Simulation summary

isolated O₂ molecule on free-standing 1L h-BN with a 4-atom pore formed by removing one N and its three nearest neighbours, whose 6 rim atoms are each bonded to one H
functional: transition-state theory on r2SCAN+rVV10
remark: not checked against measurements; rough, by a factor of ten or more; no tunnelling
log10 of the through-sheet barrier-crossing rate (s⁻¹ per pore, from the gas phase at 1 bar, 25 °C): -9.9
base-10 logarithm of the per-pore translocation prefactor in s⁻¹ from the gas phase at 1 bar and 25 °C: 4.1
log10 of the through-sheet barrier-crossing rate (s⁻¹ per pore, from the gas phase at 1 bar, 400 °C): -1.6
base-10 logarithm of the per-pore translocation prefactor in s⁻¹ from the gas phase at 1 bar and 400 °C: 4.7

defect-free freestanding 1H-WS₂ monolayer with one H atom on it
functional: transition-state theory on r2SCAN+rVV10
remark: not checked against measurements; bonds of the sheet break open; the atom probably desorbs more easily than it passes; rough, by a factor of ten or more; no tunnelling
log10 of the rate constant in s⁻¹ for crossing the barrier through the sheet from the landing site at 25 °C: -3.6
log10(A / s⁻¹) for passage through the sheet from the landing site at 25 °C: 13.4
log10 of the rate constant in s⁻¹ for crossing the barrier through the sheet from the landing site at 400 °C: 5.7
log10(A / s⁻¹) for passage through the sheet from the landing site at 400 °C: 13.2

one He atom on free-standing monolayer 1H-WS2 with a vacancy of one W and three of its S neighbours (cut from the upper face)
functional: transition-state theory on rev-vdW-DF2 on r2SCAN+rVV10 geometries
remark: not checked against measurements; the defect has reconstructed, with an atom moved to another site; rough, by a factor of ten or more; no tunnelling
log10 of the through-sheet barrier-crossing rate (s⁻¹ per pore, from the gas phase at 1 bar, 25 °C): -25.7
log10 of the through-sheet barrier-crossing rate (s⁻¹ per pore, from the gas phase at 1 bar, 400 °C): -7.6

one He atom on free-standing graphene with a divacancy rebuilt as three pentagons and three heptagons
functional: transition-state theory on HSE06-D3(BJ) on r2SCAN+rVV10 geometries
remark: not checked against measurements; rough, by a factor of ten or more; no tunnelling
log10 of the through-sheet barrier-crossing rate (s⁻¹ per pore, from the gas phase at 1 bar, 25 °C): -75.2
log10 of the through-sheet barrier-crossing rate (s⁻¹ per pore, from the gas phase at 1 bar, 400 °C): -29.7

one He atom on free-standing 1H-MoSe₂ monolayer containing one O_Se substitution in the upper Se sublayer
functional: transition-state theory on rev-vdW-DF2 on r2SCAN+rVV10 geometries
remark: not checked against measurements; rough, by a factor of ten or more; no tunnelling
log10 of the through-sheet barrier-crossing rate (s⁻¹ per pore, from the gas phase at 1 bar, 25 °C): -74.5
log10 of the through-sheet barrier-crossing rate (s⁻¹ per pore, from the gas phase at 1 bar, 400 °C): -29.3

one Se atom on free-standing graphene with one O_4V_2 centre (a divacancy whose 4 rim atoms are O)
functional: transition-state theory on r2SCAN+rVV10
remark: not checked against measurements; bonds of the sheet break open; the atom probably desorbs more easily than it passes; rough, by a factor of ten or more; no tunnelling
log10 of the rate constant in s⁻¹ for crossing the barrier through the sheet from the landing site at 25 °C: -24.1
log10(A / s⁻¹) for passage through the sheet from the landing site at 25 °C: 11.9
log10 of the rate constant in s⁻¹ for crossing the barrier through the sheet from the landing site at 400 °C: -4.0
log10(A / s⁻¹) for passage through the sheet from the landing site at 400 °C: 12.0

one Se atom on free-standing monolayer h-BN with a 21.8° tilt boundary of pentagons and heptagons, with N-N bonds, the relaxed defect's two sides differ, and one is called the upper
functional: transition-state theory on rev-vdW-DF2 on r2SCAN+rVV10 geometries
remark: not checked against measurements; bonds of the sheet break open; the atom probably desorbs more easily than it passes; rough, by a factor of ten or more; no tunnelling
log10 k in s⁻¹ for penetration from the landing site, arrival from above, 25 °C: -52.4
log10 k in s⁻¹ for penetration from the landing site, arrival from above, 400 °C: -16.3

one S atom on free-standing monolayer 1H-WSe2 with two Se vacancies, one in each face and as close as they can be
functional: transition-state theory on r2SCAN+rVV10
remark: not checked against measurements; bonds of the sheet break open; only between two bound sites, not for getting free; assumes that the spin changes freely; leaving the opening costs more; rough, by a factor of ten or more; no tunnelling
log10 of the rate constant in s⁻¹ for crossing the barrier through the sheet from the landing site at 25 °C: -21.7
log10(A / s⁻¹) for passage through the sheet from the landing site at 25 °C: 12.7
log10 of the rate constant in s⁻¹ for crossing the barrier through the sheet from the landing site at 400 °C: -2.5
log10(A / s⁻¹) for passage through the sheet from the landing site at 400 °C: 12.8

one Ne atom on free-standing graphene with a divacancy whose 4 rim atoms each carry one H
functional: transition-state theory on rev-vdW-DF2 on r2SCAN+rVV10 geometries
remark: not checked against measurements; rough, by a factor of ten or more; no tunnelling
log10 of the through-sheet barrier-crossing rate (s⁻¹ per pore, from the gas phase at 1 bar, 25 °C): -48.1
log10 of the through-sheet barrier-crossing rate (s⁻¹ per pore, from the gas phase at 1 bar, 400 °C): -17.9

one Br atom on free-standing monolayer 1H-MoS2 with two S vacancies, one in each face and as close as they can be
functional: transition-state theory on r2SCAN+rVV10
remark: not checked against measurements; bonds of the sheet break open; new bonds form within the sheet; the atom probably desorbs more easily than it passes; rough, by a factor of ten or more; no tunnelling
log10 of the rate constant in s⁻¹ for crossing the barrier through the sheet from the landing site at 25 °C: -54.7
log10(A / s⁻¹) for passage through the sheet from the landing site at 25 °C: 12.4
log10 of the rate constant in s⁻¹ for crossing the barrier through the sheet from the landing site at 400 °C: -17.3
log10(A / s⁻¹) for passage through the sheet from the landing site at 400 °C: 12.4

one Se atom on free-standing pristine monolayer 1H-MoS2
functional: transition-state theory on r2SCAN+rVV10
remark: not checked against measurements; bonds of the sheet break open; the guest pulls one of the sheet's atoms from its place; the atom probably desorbs more easily than it passes; rough, by a factor of ten or more; no tunnelling
log10 of the rate constant in s⁻¹ for crossing the barrier through the sheet from the landing site at 25 °C: -106.1
log10(A / s⁻¹) for passage through the sheet from the landing site at 25 °C: 11.4
log10 of the rate constant in s⁻¹ for crossing the barrier through the sheet from the landing site at 400 °C: -40.6
log10(A / s⁻¹) for passage through the sheet from the landing site at 400 °C: 11.4

one P atom on free-standing monolayer 1H-WS₂ lacking two S atoms, one from each face and as near each other as possible
functional: transition-state theory on rev-vdW-DF2 on r2SCAN+rVV10 geometries
remark: not checked against measurements; bonds of the sheet break open; only between two bound sites, not for getting free; leaving the opening costs more; rough, by a factor of ten or more; no tunnelling
log10 of the rate constant in s⁻¹ for crossing the barrier through the sheet from the landing site at 25 °C: -29.4
log10 of the rate constant in s⁻¹ for crossing the barrier through the sheet from the landing site at 400 °C: -5.9

one H₂ molecule on free-standing graphene with a 10-atom vacancy cluster (two fused rings) edged by 8 C-H groups (one H per rim carbon)
functional: transition-state theory on rev-vdW-DF2 on r2SCAN+rVV10 geometries
remark: not checked against measurements; rough, by a factor of ten or more; no tunnelling
log10 of the through-sheet barrier-crossing rate (s⁻¹ per pore, from the gas phase at 1 bar, 25 °C): 6.3
log10 of the through-sheet barrier-crossing rate (s⁻¹ per pore, from the gas phase at 1 bar, 400 °C): 7.2

one Si atom on freestanding h-BN monolayer with a 4-atom nanopore (one B and its 3 nearest neighbours missing)
functional: transition-state theory on HSE06-D3(BJ) on r2SCAN+rVV10 geometries
remark: not checked against measurements; bonds of the sheet break open; only between two bound sites, not for getting free; leaving the opening costs more; rough, by a factor of ten or more; no tunnelling
log10 of the rate constant in s⁻¹ for crossing the barrier through the sheet from the landing site at 25 °C: -14.9
log10 of the rate constant in s⁻¹ for crossing the barrier through the sheet from the landing site at 400 °C: 0.5

single S atom on pristine freestanding graphene
functional: transition-state theory on RPBE-D3(0) on r2SCAN+rVV10 geometries
remark: not checked against measurements; bonds of the sheet break open; the atom probably desorbs more easily than it passes; rough, by a factor of ten or more; no tunnelling
log10 of the rate constant in s⁻¹ for crossing the barrier through the sheet from the landing site at 25 °C: -138.5
log10 of the rate constant in s⁻¹ for crossing the barrier through the sheet from the landing site at 400 °C: -54.6